First-principles data

When Cl at the Σ3 (112)[1-10] symmetric tilt grain boundary in fcc Rh (substituting on the most open Rh site, one solute atom per 0.71 nm²) is calculated with r2SCAN (remark: this method missed its lab check), the ΔE_seg (bulk Rh substitutional reference, negative = exothermic segregation) is -1.16 eV.
When aluminum at the coincidence-lattice interface of rhodium (111) with the (0001) face of β-phase Si₃N₄ (solute occupying an Rh site 1.1 Å from the interface plane, one per 1.56 nm², surface cells matched 25:3, rotated by 30°, Si₃N₄ strained 2% and 2%) is calculated with r2SCAN (remark: not checked against measurements; an idealized interface, with no sites tried inside the Si3N4), the ΔE_seg (bulk Rh substitutional reference, negative = exothermic segregation) is -0.30 eV.